Bi7Al8W(BO3)16 [C2] by r2SCAN meta-GGA => calculated band-gap energy 1.92 eV
Cu2MgSnTe4 [I-42m] by an optimally tuned hybrid with spin-orbit coupling => calculated band-gap energy 0.92 eV
K3Cr(O2)4 [I-42m] by HSE06 hybrid DFT => calculated band-gap energy 4.00 eV
Ag3InF6 [P21/c] by an optimally tuned hybrid with spin-orbit coupling => calculated band-gap energy 5.14 eV